Calculations on the initial uptake of tetrakis(tert-butoxo)hafnium after the inhibitor bis(dimethylamino)dimethylsilane (100 Pa; a full layer wherever it stays) on bare Cu(111) surface relative to amorphous HfO$_2$ with 6.7 OH nm⁻² (partial pressure of the precursor: 10 Pa) with transition-state theory on rev-vdW-DF2//r²SCAN+rVV10 (no better than guessing on published processes) (remark: this method missed its lab check on sticking probabilities; first steps on ideal surfaces, not a film's selectivity; one patch of a glass that a learned potential made; the limits are for a further step that takes 1 s or no time; this approach missed its lab check on selectivity; uptake on HfO2 is rough) yield a lower limit of log10 of the uptake-rate ratio Cu(111)/HfO$_2$ at 250 °C of 8.8, a lower limit of log10 of the uptake-rate ratio Cu(111)/HfO$_2$ at 350 °C of 5.9, an upper limit of log10(R_Cu(111)/R_HfO$_2$) for uptake at 250 °C of 11.7 and an upper limit of log10(R_Cu(111)/R_HfO$_2$) for uptake at 350 °C of 10.2.